Calculated properties

When randomly placed O atoms on N sites in dimolybdenum nitride (space group I41/amd) (3.1 per 100 lattice sites, or 9% of the N sites) is calculated with PBEsol (remark: the perfect host distorts too; even the perfect host changes shape in PBEsol, so it may not keep this structure), the typical distance from O to the nearest O is 4.77 Å, the typical distance from O to the nearest N is 2.75 Å, the typical distance from O to the nearest Mo is 2.12 Å, the typical distance from N to the nearest N is 2.79 Å, the typical distance from N to the nearest Mo is 2.09 Å and the typical distance from Mo to the nearest Mo is 2.73 Å. We ran PBEsol on amorphous W45N30O25 (melt-quenched) (remark: not fully relaxed; a learned potential made the glass) and found that its typical distance from O to the nearest O is 2.56 Å, its typical distance from O to the nearest N is 2.63 Å, its typical distance from O to the nearest W is 1.95 Å, its typical distance from N to the nearest N is 2.73 Å, its typical distance from N to the nearest W is 1.96 Å and its typical distance from W to the nearest W is 2.69 Å. When randomly placed O atoms on C sites in TiC (space group Fm-3m) (12.0 per 100 lattice sites, or 24% of the C sites) is calculated with PBEsol, the typical distance from O to the nearest O is 2.96 Å, the typical distance from O to the nearest C is 2.99 Å, the typical distance from O to the nearest Ti is 2.12 Å, the typical distance from C to the nearest C is 3.01 Å, the typical distance from C to the nearest Ti is 2.07 Å and the typical distance from Ti to the nearest Ti is 2.95 Å. We ran PBEsol on amorphous-phase Mo65O35 (melt-quenched) (remark: a learned potential made the glass) and found that its typical distance from O to the nearest O is 2.55 Å, its typical distance from O to the nearest Mo is 2.02 Å and its typical distance from Mo to the nearest Mo is 2.53 Å. When randomly placed O atoms on N sites in titanium nitride (space group Fm-3m) (5.8 per 100 lattice sites, or 12% of the N sites) is calculated with PBEsol, the typical distance from O to the nearest O is 2.94 Å, the typical distance from O to the nearest N is 2.95 Å, the typical distance from O to the nearest Ti is 2.12 Å, the typical distance from N to the nearest N is 2.96 Å, the typical distance from N to the nearest Ti is 2.05 Å and the typical distance from Ti to the nearest Ti is 2.90 Å. When randomly placed interstitial O atoms in Ru2Al3 (space group I4/mmm) (6.0 per 100 lattice sites) is calculated with PBEsol (remark: a cell changed shape, which a film might not allow), the typical distance from O to the nearest O is 2.80 Å, the typical distance from O to the nearest Ru is 2.13 Å, the typical distance from O to the nearest Al is 1.78 Å, the typical distance from Ru to the nearest Ru is 2.99 Å, the typical distance from Ru to the nearest Al is 2.47 Å and the typical distance from Al to the nearest Al is 2.77 Å. We ran PBEsol on randomly placed interstitial O atoms in tantalum (space group Im-3m) (12.0 per 100 lattice sites) and found that its typical distance from O to the nearest O is 3.65 Å, its typical distance from O to the nearest Ta is 2.02 Å and its typical distance from Ta to the nearest Ta is 2.75 Å. When randomly placed interstitial O atoms in tungsten (space group Im-3m) (6.0 per 100 lattice sites) is calculated with PBEsol, the typical distance from O to the nearest O is 3.69 Å, the typical distance from O to the nearest W is 1.96 Å and the typical distance from W to the nearest W is 2.66 Å. When amorphous Rh65O35 (melt-quenched) is calculated with PBEsol (remark: a learned potential made the glass), the typical distance from O to the nearest O is 2.63 Å, the typical distance from O to the nearest Rh is 1.96 Å and the typical distance from Rh to the nearest Rh is 2.56 Å. When randomly placed interstitial O atoms in nickel monoaluminide (space group Pm-3m) (11.8 per 100 lattice sites) is calculated with PBEsol, the typical distance from O to the nearest O is 2.61 Å, the typical distance from O to the nearest Al is 1.80 Å, the typical distance from O to the nearest Ni is 1.97 Å, the typical distance from Al to the nearest Al is 2.79 Å, the typical distance from Al to the nearest Ni is 2.38 Å and the typical distance from Ni to the nearest Ni is 2.66 Å. We ran PBEsol on randomly placed interstitial O atoms in titanium monosilicide (space group Pnma) (3.1 per 100 lattice sites) and found that its typical distance from O to the nearest O is 4.08 Å, its typical distance from O to the nearest Si is 1.70 Å, its typical distance from O to the nearest Ti is 1.98 Å, its typical distance from Si to the nearest Si is 2.39 Å, its typical distance from Si to the nearest Ti is 2.55 Å and its typical distance from Ti to the nearest Ti is 3.18 Å.